[DFT-HSE06] m-HfO2, point defect Bi_Hf, charge 0, spin 1/2, about C1 symmetry, nucleus: O with 3 Hf at 2.11 to 2.24 Å and 1 Bi at 2.33 Å, 2.33 Å from the atom with the most spin (remark: this charge is never the stable one): oxygen-17 hyperfine interaction tensor eigenvalue closest to zero = -20.1 MHz, principal component of A(¹⁷O) with the second-largest magnitude = -20.1 MHz, largest-magnitude principal value of the ¹⁷O hyperfine tensor = -52.3 MHz, core contribution to the ¹⁷O Fermi contact term = 8.53 MHz
[DFT-HSE06] corundum (Al2O3), (Y_Al–C_Al) defect complex, charge 0, spin 1/2, about C1 symmetry, nucleus: O with 4 Al at 1.85 to 1.98 Å, 2.5 Å from the atom with the most spin: oxygen-17 hyperfine interaction tensor eigenvalue closest to zero = -7.53 MHz, principal component of A(¹⁷O) with the second-largest magnitude = -7.69 MHz, largest-magnitude principal value of the ¹⁷O hyperfine tensor = -19.6 MHz, core contribution to the ¹⁷O Fermi contact term = 2.70 MHz
[DFT-HSE06] HfSiO4 (I41/amd, #141), (Si_Hf–P_Si) defect complex, charge 0, spin 1/2, about C1 symmetry, nucleus: O with 1 Si at 1.62 Å and 1 Hf at 2.18 Å, 2.3 Å from the atom with the most spin: oxygen-17 hyperfine interaction tensor eigenvalue closest to zero = -104 MHz, principal component of A(¹⁷O) with the second-largest magnitude = -104 MHz, largest-magnitude principal value of the ¹⁷O hyperfine tensor = -132 MHz, core contribution to the ¹⁷O Fermi contact term = 5.75 MHz
[DFT-HSE06] monoclinic ZrO2 (P21/c, #14), (F_i–F_O) defect complex, charge -1, spin 1/2, on the O site with 3 Zr at a mean 2.09 Å, about C1 symmetry, nucleus: O with 4 Zr at 2.13 to 2.30 Å, 2.3 Å from the atom with the most spin: oxygen-17 hyperfine interaction tensor eigenvalue closest to zero = 1.40 MHz, principal component of A(¹⁷O) with the second-largest magnitude = 2.46 MHz, largest-magnitude principal value of the ¹⁷O hyperfine tensor = -7.84 MHz, core contribution to the ¹⁷O Fermi contact term = 1.60 MHz
[DFT-HSE06] ordered Hf0.5Zr0.5O2 (Pc, #7), (Ta_Hf–Al_Zr) defect complex, polar orthorhombic phase, Hf and Zr in alternate (001) planes, charge -1, spin 1/2, about C1 symmetry, nucleus: O with 2 Zr at 2.03 to 2.17 Å and 1 Hf at 2.11 Å, 3.58 Å from the atom with the most spin: oxygen-17 hyperfine interaction tensor eigenvalue closest to zero = -4.77 MHz, principal component of A(¹⁷O) with the second-largest magnitude = -4.84 MHz, largest-magnitude principal value of the ¹⁷O hyperfine tensor = -7.73 MHz, core contribution to the ¹⁷O Fermi contact term = 0.55 MHz